Q: What does r²SCAN+rVV10 give for Cd2SnSiAs4 (I-4)?
A: The shear modulus is 29 GPa and the Young's modulus is 76 GPa.